Q: What does PBEsol (partly with r2SCAN force constants) + T-matrix and Boltzmann transport give for the Sn_Sb defect in AlSb (aluminum antimonide) (q = -1, defect density 1×10²⁰ cm⁻³, without phonon-carrier scattering) (remark: the same calculation in r2SCAN missed its lab check on dopants that give free carriers; the defect's scattering is probably a little low; the change in the bonds probably reaches beyond the atoms calculated)?
A: The lattice thermal conductivity at 300 K (free paths limited by boundaries to 20 nm) is 4.51 W/(m K), the lattice thermal conductivity at 300 K (free paths limited by boundaries to 100 nm) is 10.5 W/(m K) and the lattice thermal conductivity at 300 K (free paths limited by boundaries to 1000 nm) is 22.3 W/(m K).

Task: estimate the LAK ΔSCF on r2SCAN geometries result for an O atom (bonded to 3 Ti at 2.17 to 2.27 Å and 2 Zr at 2.18 to 2.43 Å; 3.3 Å from the defect's centre; 1.4 Å outside the electrode's outer plane that the polarization points away from) at Cl on O's site (1.6 Å into the orthorhombic Hf0.5Zr0.5O2 from the electrode's outer plane that the polarization points away from) in a stack of TiN(111)/orthorhombic Hf0.5Zr0.5O2/TiN(111) stack with 5.6 additional O atoms per nm² (remark: atoms' shifts narrowly missed their lab check; one small model of the interface; the oxide has a head-to-head domain wall; the oxide's binding energies are probably too high).
Answer: core-level O 1s binding energy (from the Fermi level, calibrated to one measured line) 531.59 eV

Task: estimate the ωB97M-V//r2SCAN+rVV10 result for the reaction Ge2H6(g) → GeH3* + GeH3* (dissociative adsorption; GeH3 goes to the Si atom and GeH3 to the C atom) at the two atoms of one dimer (bare Si and bare C) on Si(001)-(2×1):H surface, apart from the reacting sites (in-plane supercell area 2.36 nm²) (remark: not checked against measurements; other bonds change too; the product isn't quite the equation's).
Answer: reaction energy (from the separated reactants to the product) -1.21 eV

Task: estimate the scalar-relativistic ωB97M-V result for a neutral Ag atom interacting with a neutral La atom in vacuum (lowest electronic state found, classical scattering, repulsive part of the potential, vs. center-of-mass energy) (remark: not checked against measurements).
Answer: momentum-transfer cross section (at 100 eV) 5.29 Å², momentum-transfer cross section (at 300 eV) 3.49 Å², momentum-transfer cross section (at 1000 eV) 2.03 Å² and momentum-transfer cross section (at 3000 eV) 1.10 Å²

Task: estimate the PBE0-D3(BJ)//ωB97X-D3(BJ) result for the gas-phase dissociative ionization e⁻ + SiH2(thf) → SiH(thf) + H⁺ + 2 e⁻ (thf: tetrahydrofuran) (remark: not checked against measurements).
Answer: thermochemical threshold energy at 0 K 16.78 eV

Q: What does ωB97M-V//ωB97X-D3(BJ) give for the gas-phase dissociation Ru(allyl)2(CO)2 → Ru(allyl)(CO)2 + allyl (remark: not checked against measurements)?
A: The bond dissociation energy at 0 K is 2.39 eV.

Q: What does CCSD(T)//PBE0-D3(BJ) give for the gas-phase reaction SiH3Cl + HF → SiH3F + HCl (remark: not checked against measurements; the barrier from the reactants' complex may be much higher)?
A: The activation enthalpy at 298 K (one step, from separated reactants) is 114.5 kJ/mol.

Q: What does HSE06 on r2SCAN geometries give for a Ga atom (bonded to 4 O; 3.56 Å from the defect) at interstitial H (charge -1; as H on metal; nearest metals Zn at 1.7 Å, Zn at 1.7 Å, In at 2.6 Å, Ga at 3.3 Å and Zn at 3.3 Å) in amorphous InGaZnO4 (a-InGaZnO4) (remark: such values missed their lab check; a learned potential made the glass; usually not the lowest form at this charge)?
A: The quadrupole coupling C_Q of ⁷¹Ga is 20.5 MHz.

Q: What does r2SCAN give for Ga2S3 (monolayer, structure type α-In2Se3) (under -4% biaxial strain, relaxed from a polar initial structure, fourfold-coordinated metal at the bottom and sixfold-coordinated metal on top) (remark: not checked against measurements)?
A: The lattice constant is 3.464 Å, the thickness between its outer atomic planes is 6.04 Å, the height of the middle anion above the metals' mean is 0.308 Å, the out-of-plane 2D polarization (positive upward) is -14.88 pC/m, the electrostatic potential step (vacuum above minus below) is -1.680 V and the mean in-plane 2D stress (positive if tensile) is -7.57 N/m.

Task: estimate the r2SCAN result for an In atom (bonded to 6 O; 3.44 Å from the defect) at interstitial H (charge -1; as a hydroxyl; nearest metals Zn at 2.3 Å, In at 2.6 Å, In at 2.7 Å, In at 3.0 Å and In at 3.0 Å) in amorphous In-Ga-Zn-O (In:Ga:Zn = 2:1:1) (remark: such values missed their lab check, which had only other elements; a learned potential made the glass; it may ionize in a larger cell; metals trap two of the electrons, and in HSE06 such forms are almost never as stable as charge +1).
Answer: quadrupole coupling C_Q of ¹¹⁵In 271 MHz and field-gradient asymmetry η 0.82

Q: What does PBEsol ΔSCF on r2SCAN+rVV10 geometries give for a surface O atom (bonded to H and Ir, and to Si of the adsorbate; donating an H bond to Cl; 1.0 Å above the adsorbate-free surface's top heavy atom) beside reacted SiHCl3 (split into Cl2Si (on Ir and O), H (on O) and Cl (on Ir)) on p(2×2)-O/Ir(111) (0.25 ML, fcc hollow) (0.98 nm⁻² coverage) (remark: its lab check passed, but had no case like this; other products may be lower)?
A: The core-level O 1s binding energy (from the Fermi level, calibrated to one measured line) is 531.64 eV.

Q: What does harmonic transition-state theory on rev-vdW-DF2 give for the reaction between surface-bound MoO2Br2 and one hydrogen adatom that leaves MoO2Br and HBr adsorbed on the Si-terminated (10-11) face of hexagonal MoSi2 (remark: this method missed its lab check on barriers)?
A: The log10 of the forward rate constant in s⁻¹ (200 °C, per site at unit coverages) is -2.1, the log10 of the forward rate constant in s⁻¹ (300 °C, per site at unit coverages) is 0.6, the log10 of the forward rate constant in s⁻¹ (400 °C, per site at unit coverages) is 2.5 and the log10 of the backward rate constant in s⁻¹ (300 °C, per site at unit coverages) is 8.6.

Q: What does r2SCAN+rVV10 give for Ti-doped polar orthorhombic Hf0.5Zr0.5O2 (Pca2₁) with Ti on 6.25% of cation sites ((001)-oriented film at -1% biaxial strain, single Hf15Zr15Ti2O64 special quasirandom structure)?
A: The mean Born effective charge of Ti is 5.21 e, the mean Born effective charge of Hf is 5.27 e, the mean Born effective charge of Zr is 5.36 e and the mean Born effective charge of O is -2.65 e.

Task: estimate the PBEsol on r2SCAN geometries result for shear displacement of 1/6[11-2] across the (111) slip plane in InAs (indium arsenide) [F-43m, No. 216] (glide set, 3% normal compression of the slip plane, enthalpy-type fault energy at the fixed normal stress this strain produces) (remark: not checked against measurements).
Answer: unstable stacking fault energy (relaxed only along the normal) 1147 mJ/m² and fault energy after the whole slip (relaxed only along the normal) 42.6 mJ/m²

Q: What does r2SCAN+rVV10 give for the reaction O-H* + AlEt3 → O-AlEt2* + C2H6 (AlEt3 = triethylaluminium) on methylated amorphous SiO2 with 2.8 Si-CH3/nm² and 1.4 OH/nm² (model of SiOCH) (in-plane cell area 1.45 nm²) (remark: this method missed its lab check on barriers; one patch of a glass that a learned potential made; the slab may have a lower form)?
A: The activation barrier (from the adsorbed state) is 0.31 eV and the transition-state energy (relative to the separated reactants) is -0.79 eV.

Task: estimate the B3LYP-D4/C-PCM result for the first transition state in the aqueous cleavage of the Si-O bond of Si(OH)3-OPO(OH)2 (a cluster model of phosphosilicate glass) by H3PO4 (3 further explicit waters, etchant at 1 mol/L, associative path; at this point: Si-O forms).
Answer: Si-O distance (bond to the leaving group) 1.658 Å, magnitude of the imaginary frequency 112 cm-1, Si-O distance (forming bond) 2.205 Å and angle between the forming bond and the bond to the leaving group 83 degrees

Q: What does r2SCAN+rVV10 give for the removal of one surface atom as InF3(g) on fluorinated In2O3(111) (bixbyite), 3.4 bridging F per nm², after replacing each of 1.7 O per nm² with 2 F (1.78 nm² slab cell) (remark: not checked against measurements; an upper bound)?
A: The removal energy (at the easiest site found, with any ligands taken from the surface) is 5.93 eV.

Task: estimate the r2SCAN+rVV10 result for the reaction [C4H10O3P]* + MoCl5 → Cl* + [C4H10O3P]MoCl4* at a full inhibitor layer of butylphosphonic acid (bound by BuPO3H2 → PC4H10O3* + ½ H2; 5.7 per nm²), less one molecule per cell, on clean Ru(0001) (in-plane cell area 1.57 nm²) (remark: includes a rearrangement of the surface; the reference layer relaxed to a lower form).
Answer: reacting Mo-O distance at the transition state 2.51 Å, reacting Mo-Cl distance at the transition state 2.82 Å, reacting Cl-Ru distance at the transition state 3.36 Å and reacting O-Ru distance at the transition state 2.33 Å

Q: What does B3LYP-D4/C-PCM give for the first transition state in the aqueous cleavage of the Si-N bond of Si(OH)3-N(CH3)2 (a cluster model of SiCN) by HF2⁻ (3 further explicit waters, etchant at 1 mol/L, associative path; at this point: Si-F forms)?
A: The Si-N distance (bond to the leaving group) is 1.890 Å, the magnitude of the imaginary frequency is 159 cm-1, the Si-F distance (forming bond) is 2.409 Å and the angle between the forming bond and the bond to the leaving group is 170 degrees.

Q: What does PBE0-D3(BJ)/SMD//B3LYP-D4 give for the aqueous reaction H13FSi9 (SMILES F[Si]12[SiH2][SiH]3[SiH2][SiH]([SiH2][SiH]1[SiH2]3)[SiH2]2) + H2O → H15FOSi9 (SMILES O[Si]1(F)[SiH2][SiH]2[SiH2][SiH]([SiH3])[SiH2][SiH]1[SiH2]2) (in pure water, 1 M undissociated molecules, continuum solvation only) (remark: checked against only a few measurements)?
A: The Gibbs energy of reaction at 25 °C is -53.9 kJ/mol.

Q: What does rev-vdW-DF2 give for one Ta atom filling a single Cu vacancy 3.5 Å beneath the Al-terminated (001) facet of CuAl2 (θ) (remark: a whole plane shifted sideways, so it may depend on the slab's size)?
A: The height of Ta above the clean surface's top atoms is -3.07 Å, the displacement of Ta from the lattice site is 0.52 Å, the distance from Ta to the nearest Al is 2.62 Å, the distance from Ta to the nearest Cu is 2.78 Å, the Bader charge of Ta is -0.82 e and the largest displacement of a host atom is 1.31 Å.

Task: estimate the HSE06 on r2SCAN+rVV10 geometries result for polar orthorhombic (Pca21) HfO2 with Ca on 6.25% of the cation sites and Mo on 6.25% of the cation sites (stress-free, one quasi-random Hf28Ca2Mo2O64 cell, lowest unconstrained path found for polarization reversal in 32 formula units) (remark: not checked against measurements; the saddle is unconfirmed).
Answer: switching barrier 14.4 meV per formula unit

Task: estimate the ωB97M-V//ωB97X-D3(BJ) result for the gas-phase dissociative electron attachment e⁻ + BH2Ph → BHPh⁻ + H (remark: not checked against measurements).
Answer: thermochemical threshold energy at 0 K 3.91 eV

Task: estimate the one-shot HSE06 on r2SCAN+rVV10 orbitals and geometries result for a free-standing (001) film of 6 cation layers cut from monoclinic (P21/c) Hf0.5Zr0.5O2 (Hf and Zr in alternate planes, with 2 × (O replaced by 2 F) on each face per 27 Å² cell) (remark: not checked against measurements).
Answer: surface energy (mean of both faces, relative to the crystal and free HF and H2O at 0 K) -1.0 J/m², energy relative to the bulk monoclinic (P21/c) phase and free HF and H2O at 0 K -268.3 meV per cation, energy of the crystal that it was cut from relative to the bulk monoclinic (P21/c) phase 0.1 meV per cation, energy change from the bare film (per O replaced by 2 F, taking up HF and giving off H2O, negative if favorable) -2.086 eV and change in ionisation energy from the bare film (from the bulk band edge, mean of both faces) 1.75 eV